At the DFT (r2SCAN) level, Cr₃Ru (Immm, no. 71) shows a calculated density of 8.902 g cm⁻³, an avg. NN distance r_NN of 2.429 angstrom, a lattice parameter a of 2.867 angstrom, a b-axis lattice constant of 4.119 angstrom, a unit-cell edge length c of 8.123 angstrom and an average Cr-site bond length (8 nearest neighbors) of 2.486 angstrom.
At the DFT (PBEsol) level, ScAgSn (P-6m2, no. 187) shows a calculated density of 7.422 g cm⁻³, an avg. NN distance r_NN of 2.844 angstrom, a lattice parameter a of 4.669 angstrom, a unit-cell edge length c of 3.217 angstrom and an average Sn-site bond length (3 nearest neighbors) of 2.696 angstrom.
According to DFT (r2SCAN), InPb (P4/mmm, no. 123) has a calculated density of 9.255 g cm⁻³, an avg. NN distance r_NN of 3.425 angstrom, a lattice parameter a of 3.485 angstrom, a unit-cell edge length c of 4.756 angstrom and an average Pb-site bond length (12 nearest neighbors) of 3.445 angstrom.
According to DFT (r2SCAN), KN3 (P4/mmm) has a calculated density of 1.965 g cm⁻³, an avg. NN distance r_NN of 1.622 angstrom, a lattice parameter a of 3.547 angstrom, a unit-cell edge length c of 5.449 angstrom and an average K-site bond length (8 nearest neighbors) of 2.944 angstrom. When KN3 (I4/mcm) is measured, the density is 2.038 g/cm³.
According to DFT (r2SCAN), Pd₄InGaAl₄ (C2/m, no. 12) has a calculated density of 7.133 g cm⁻³, an avg. NN distance r_NN of 2.519 angstrom, a lattice parameter a of 12.79 angstrom, a b-axis lattice constant of 4.303 angstrom, a unit-cell edge length c of 7.497 angstrom and a β (conventional cell) of 125.8 deg.
At the r2SCAN+rVV10 level, Ge2SSeTe2 (Pm) shows a calculated density of 4.964 g cm⁻³, an avg. NN distance r_NN of 2.574 angstrom, a lattice parameter a of 6.069 angstrom, a b-axis lattice constant of 3.825 angstrom, a unit-cell edge length c of 7.732 angstrom and a β (conventional cell) of 107.6 deg.
At the DFT (r2SCAN) level, YIrRh₂C (P4/mmm, no. 123) shows a calculated density of 11.46 g cm⁻³, an avg. NN distance r_NN of 2.242 angstrom, a lattice parameter a of 4.220 angstrom, a unit-cell edge length c of 4.060 angstrom and an average Ir-site bond length (2 nearest neighbors) of 2.030 angstrom.
At the DFT (r2SCAN) level, Ba3Mg4O7 (Immm) shows a calculated density of 4.413 g cm⁻³, an avg. NN distance r_NN of 2.160 angstrom, a lattice parameter a of 3.535 angstrom, a b-axis lattice constant of 4.657 angstrom, a unit-cell edge length c of 28.40 angstrom and an average Mg-site bond length (6 nearest neighbors) of 2.385 angstrom.
At the DFT (PBEsol) level, Mo₃W₃Pt₂ (R32, no. 155) shows a calculated density of 16.62 g cm⁻³, an avg. NN distance r_NN of 2.558 angstrom, a lattice parameter a of 7.030 angstrom, a unit-cell edge length c of 8.610 angstrom and an average W-site bond length (14 nearest neighbors) of 2.889 angstrom.
At the DFT (r2SCAN) level, MgCuSe₂ (Cm, no. 8) shows a calculated density of 4.400 g cm⁻³, an avg. NN distance r_NN of 2.420 angstrom, a lattice parameter a of 13.44 angstrom, a b-axis lattice constant of 4.061 angstrom, a unit-cell edge length c of 6.982 angstrom and a β (conventional cell) of 103.2 deg.
At the DFT (r2SCAN) level, Mg₃SnTe₄ (I-42m, no. 121) shows a calculated density of 3.980 g cm⁻³, an avg. NN distance r_NN of 2.839 angstrom, a lattice parameter a of 6.658 angstrom, a unit-cell edge length c of 13.21 angstrom and an average Mg-site bond length (4 nearest neighbors) of 2.810 angstrom.
At the DFT (r2SCAN) level, Na2SnGeTe4 (Fmm2) shows a calculated density of 4.177 g cm⁻³, an avg. NN distance r_NN of 2.764 angstrom, a lattice parameter a of 8.460 angstrom, a b-axis lattice constant of 10.51 angstrom, a unit-cell edge length c of 13.38 angstrom and an average Na-site bond length (4 nearest neighbors) of 3.076 angstrom.
According to DFT (r2SCAN), CaLaPt₄ (Immm, no. 71) has a calculated density of 11.93 g cm⁻³, an avg. NN distance r_NN of 2.759 angstrom, a lattice parameter a of 4.360 angstrom, a b-axis lattice constant of 7.655 angstrom, a unit-cell edge length c of 8.005 angstrom and an average Pt-site bond length (10 nearest neighbors) of 3.093 angstrom.
At the hybrid DFT (HSE06) level, LuCu₂GaS₄ (I-4, no. 82) shows a calculated density of 4.968 g cm⁻³, an avg. NN distance r_NN of 2.342 angstrom, a lattice parameter a of 5.454 angstrom, a unit-cell edge length c of 11.24 angstrom and an average Cu-site bond length (4 nearest neighbors) of 2.356 angstrom.
At the DFT (r2SCAN) level, Ti₄GaIn (P-6m2, no. 187) shows a calculated density of 6.049 g cm⁻³, an avg. NN distance r_NN of 2.668 angstrom, a lattice parameter a of 4.621 angstrom, a unit-cell edge length c of 5.581 angstrom and an average In-site bond length (11 nearest neighbors) of 2.893 angstrom.
According to DFT (r2SCAN), LaBiO2Se (I4mm) has a calculated density of 7.789 g cm⁻³, an avg. NN distance r_NN of 2.497 angstrom, a lattice parameter a of 3.962 angstrom, a unit-cell edge length c of 12.47 angstrom and an average Se-site bond length (22 nearest neighbors) of 3.686 angstrom.
At the DFT (r2SCAN) level, Mg₅Cu (P-62m, no. 189) shows a calculated density of 2.603 g cm⁻³, an avg. NN distance r_NN of 2.951 angstrom, a lattice parameter a of 5.308 angstrom, a unit-cell edge length c of 4.838 angstrom and an average Cu-site bond length (12 nearest neighbors) of 3.004 angstrom.
At the DFT (PBEsol) level, hcp potassium shows a calculated density of 0.916 g cm⁻³, an avg. NN distance r_NN of 4.606 angstrom, a lattice parameter a of 4.606 angstrom, a unit-cell edge length c of 7.714 angstrom and an average K-site bond length (12 nearest neighbors) of 4.646 angstrom. In the lab, K (Im-3m) shows a density of 860 kg/m³ (at STP).
At the DFT (r2SCAN) level, Cd₂Zn₃Se₄Te (Imm2, no. 44) shows a calculated density of 5.479 g cm⁻³, an avg. NN distance r_NN of 2.544 angstrom, a lattice parameter a of 4.177 angstrom, a b-axis lattice constant of 4.198 angstrom, a unit-cell edge length c of 29.88 angstrom and an average Cd-site bond length (4 nearest neighbors) of 2.679 angstrom.
According to DFT (r2SCAN), TaCu₂ (I4/mmm, no. 139) has a calculated density of 12.46 g cm⁻³, an avg. NN distance r_NN of 2.569 angstrom, a lattice parameter a of 2.775 angstrom, a unit-cell edge length c of 10.67 angstrom and an average Ta-site bond length (12 nearest neighbors) of 2.747 angstrom.
At the DFT (PBEsol) level, CeLiGe (P6₃/mmc, no. 194) shows a calculated density of 5.977 g cm⁻³, an avg. NN distance r_NN of 2.772 angstrom, a lattice parameter a of 4.495 angstrom, a unit-cell edge length c of 6.978 angstrom and an average Li-site bond length (3 nearest neighbors) of 2.595 angstrom.
At the DFT (r2SCAN) level, NbV₃Au₄ (I4/mmm, no. 139) shows a calculated density of 13.09 g cm⁻³, an avg. NN distance r_NN of 2.843 angstrom, a lattice parameter a of 5.685 angstrom, a unit-cell edge length c of 8.112 angstrom, an average bond length from Nb to its 12 closest atoms of 2.851 angstrom and an average bond length from V to its 12 closest atoms of 2.851 angstrom.
At the DFT (r2SCAN) level, cubic Laves phase HfCr₂ shows a calculated density of 10.69 g cm⁻³, an avg. NN distance r_NN of 2.638 angstrom, a lattice parameter a of 7.054 angstrom and an average Hf-site bond length (16 nearest neighbors) of 2.957 angstrom. Measurements on it find a = 7.15 Å (C15 Cu2Mg type, marked 1200°). Measurements on HfCr2 (C14, P63/mmc) find a density of 10.2 g/cm³.
At the DFT (r2SCAN) level, Cs₂AgScCl₆ (Fm-3m, no. 225) shows a calculated density of 3.660 g cm⁻³, an avg. NN distance r_NN of 2.763 angstrom, a lattice parameter a of 10.46 angstrom and an average Sc-site bond length (6 nearest neighbors) of 2.499 angstrom. In the lab, it shows a = 10.452 Å (elpasolite (cubic K2NaAlF6 type), powder X-ray diffraction).